With r2SCAN meta-GGA, we obtain for Rh9Hf3Y3Si2 (P-62m, no. 189) a shortest Rh–Si distance of 2.41 Å, a shortest Hf–Rh distance of 2.67 Å and a shortest Y–Si distance of 2.98 Å.
With r2SCAN meta-GGA, we obtain for Na2PbOsO6 (C2/m) a shortest Os–O distance of 1.85 Å, a shortest Na–O distance of 2.32 Å and a shortest Pb–O distance of 2.43 Å.
Calculations on NpIn2PbCl8 (P2/m, no. 10) with r2SCAN+U yield a shortest Np–Cl distance of 2.56 Å, a shortest Pb–Cl distance of 2.87 Å and a shortest In–Cl distance of 2.92 Å.
Calculations on Al2Au4Ag5 (P2/m, no. 10) with r2SCAN meta-GGA yield a shortest Au–Al distance of 2.57 Å, a shortest Ag–Al distance of 2.75 Å and an Ag–Ag nearest-neighbor distance of 2.80 Å.
Calculations on GaZr4AsN2 (P-6m2, no. 187) with r2SCAN meta-GGA yield a shortest Zr–N distance of 2.28 Å, a shortest Zr–As distance of 2.71 Å and a shortest Zr–Ga distance of 2.93 Å.
With r2SCAN meta-GGA, we obtain for Rh5Sc6 (Immm, no. 71) a shortest Sc–Rh distance of 2.75 Å.
With r2SCAN meta-GGA, we obtain for PdCoLaP2 (P4/nmm, no. 129) a shortest Co–P distance of 2.28 Å, a shortest Pd–P distance of 2.54 Å and a shortest La–P distance of 3.06 Å.
Calculations on RhMo3Nb6 (P2_1/m, no. 11) with r2SCAN meta-GGA yield a shortest Nb–Mo distance of 2.74 Å, a Nb–Nb nearest-neighbor distance of 2.77 Å and a shortest Nb–Rh distance of 2.77 Å.
Calculations on starovaite (V3Cu5KO13) with r2SCAN+U yield a shortest V–O distance of 1.66 Å, a shortest Cu–O distance of 1.89 Å and a shortest K–O distance of 2.76 Å.
Calculations on SnBaS2 (Pmn2_1, no. 31) with r2SCAN+rVV10 yield a shortest Sn–S distance of 2.66 Å and a shortest Ba–S distance of 3.09 Å.
With r2SCAN meta-GGA, we obtain for Sr3Zn2Al7 (R-3m) a shortest Zn–Al distance of 2.66 Å, an Al–Al nearest-neighbor distance of 2.84 Å, a shortest Sr–Zn distance of 3.34 Å and a shortest Sr–Al distance of 3.35 Å.
With r2SCAN meta-GGA, we obtain for Cr2PdCsO8 (P-3, no. 147) a shortest Cr–O distance of 1.61 Å, a shortest Pd–O distance of 2.04 Å and a shortest Cs–O distance of 3.12 Å.
Calculations on C7H11ClN2O2S (P-1, no. 2) with r2SCAN+rVV10 yield a shortest H–N distance of 1.07 Å, a shortest C–H distance of 1.08 Å, a shortest C–N distance of 1.32 Å, a shortest C–O distance of 1.32 Å, a shortest C–S distance of 1.73 Å and a shortest H–Cl distance of 1.90 Å.
Calculations on Ta3AgBa4O12 (Im-3m, no. 229) with r2SCAN meta-GGA yield a shortest Ta–O distance of 1.88 Å, a shortest Ag–O distance of 2.30 Å and a shortest Ba–O distance of 2.95 Å.
Calculations on In4LaSr (Imm2, no. 44) with r2SCAN meta-GGA yield an In–In nearest-neighbor distance of 2.93 Å, a shortest La–In distance of 3.47 Å and a shortest Sr–In distance of 3.50 Å.
With r2SCAN+rVV10, we obtain for PaCs3S8 (I-42m, no. 121) a S–S nearest-neighbor distance of 2.09 Å, a shortest Pa–S distance of 2.68 Å and a shortest Cs–S distance of 3.31 Å.
Calculations on Bi2NiFeTi2 (I-42d, no. 122) with r2SCAN meta-GGA yield a shortest Ti–Fe distance of 2.58 Å and a shortest Ni–Bi distance of 2.60 Å.
Calculations on VPbBr4 (C2/m, no. 12) with r2SCAN+U+rVV10 yield a shortest V–Br distance of 2.67 Å and a shortest Pb–Br distance of 3.01 Å.
With r2SCAN+rVV10, we obtain for CeLi3Cl7 (Cm, no. 8) a shortest Li–Cl distance of 2.41 Å and a shortest Ce–Cl distance of 2.64 Å.
Calculations on Ni5Fe3 (Cmmm, no. 65) with r2SCAN meta-GGA yield a shortest Fe–Ni distance of 2.48 Å.
Calculations on Sc5Sb4Te (Immm, no. 71) with r2SCAN+rVV10 yield a shortest Sc–Sb distance of 2.88 Å and a shortest Sc–Te distance of 2.93 Å.
Calculations on RbLiHfF6 (P-31c) with r2SCAN meta-GGA yield a shortest Hf–F distance of 2.00 Å, a shortest Li–F distance of 2.04 Å and a shortest Rb–F distance of 2.82 Å.
Calculations on K6H2Cl3F (C2/m, no. 12) with r2SCAN+rVV10 yield a shortest K–F distance of 2.76 Å, a shortest K–H distance of 2.83 Å and a shortest K–Cl distance of 3.04 Å.
Calculations on Cr2Pd9Au (P4/mmm) with r2SCAN meta-GGA yield a shortest Cr–Pd distance of 2.72 Å, a Pd–Pd nearest-neighbor distance of 2.73 Å and a shortest Pd–Au distance of 2.77 Å.